Simulation summary

At the PBEsol level, the (010) surface of BaGa2Ge2 (Cmcm) (10.7 Å film) shows a surface energy of 0.72 J m-2.

According to r2SCAN+SOC, a Hg$_\text{Ga}$ center (5-fold site) in La$_{2}$ZnGa$_{3}$Al$_{4}$ (P-4m2) (1 of 12 replaced) (remark: doubtful: it includes the strain energy of another functional's geometry) has a substitution energy E$_{sub}$ of -0.18 eV.